Simulation summary

[HLE17] KSmPdO3 in C2/m, (100) facet, film 6.3 angstroms in thickness: highest spin magnetic moment among all atomic sites = 5.255 μ_B
[r²SCAN+D3(BJ)] W3MoS6Te2 in P3m1, neutral S vacancy (site 4 of 6), 36-atom cell (remark: doubtful): total spin moment per cell = 0.168 μ_B, highest spin magnetic moment among all atomic sites = 0.038 μ_B
[r²SCAN] MgPd2Al2 in P-1: mean atomic volume = 16.1 A^3/atom
[r²SCAN+D3(BJ)] ZrTaSnSe6 in Cm, sheet, 2 layers: cleavage energy Ecl = 0.38 J/m^2
[r²SCAN] Ta2PtAl3 in R-3m, neutral Pt antisite on the Ta site, 24-atom supercell: electronic DOS in a window of about ±0.4 eV centered on the Fermi energy = 0.407 states/eV per atom
[HSE06] diamond cubic elemental tin, Hf substitutional, 1 of 32 replaced: electronic DOS in a window of about ±0.4 eV centered on the Fermi energy = 0.042 states/eV per atom
[HSE12] La2Ir in P-3m1, neutral interstitial H atom, 27-atom supercell: electronic DOS in a window of about ±0.4 eV centered on the Fermi energy = 0.560 states/eV per atom
[PET-OMAD-S (machine-learned potential)] Y2GaSi2 in Immm: bulk modulus B = 81 GPa
[HSE06] Rb2InGaAs2O in Cm (remark: doubtful: it includes the strain energy of another functional's geometry): alloy formation enthalpy from the C2/m parent compounds Rb2In2As2O and Rb2Ga2As2O = 8.530 meV/atom
[HSE06] Na3NpO4 in Fmmm: computed gap between the highest occupied and lowest unoccupied levels = 2.961 eV, highest spin magnetic moment among all atomic sites = 2.197 μ_B
[HSE06] Ta7W5 in Cmmm, Mo substituting for W (next to 7 Ta and 7 W), 1 in 10: electronic DOS in a window of about ±0.4 eV centered on the Fermi energy = 0.680 states/eV per atom
[SG4] Nb5Se4 in I4/m, (101) surface, 12.9 Å film: workfunction = 3.67 eV
[HISS] LaY2Pd9 in P4/mmm: electronic DOS in a window of about ±0.4 eV centered on the Fermi energy = 0.212 states/eV per atom
[r²SCAN+SOC] LaRhGe in P63/mmc (remark: doubtful: it includes the strain energy of another functional's geometry): heat of formation = -0.94 eV atom⁻¹
[r²SCAN] Ta3W4Mo in R3, neutral W antisite on the Ta site, 32-atom supercell: average outward displacement of the defect's nearest neighbors = -0.011 Å, maximum change in position of a host atom = 0.034 Å
[HSE06] AuNiBi2 in P-3m1 (remark: doubtful: it includes the strain energy of another functional's geometry): heat of formation = -0.06 eV atom⁻¹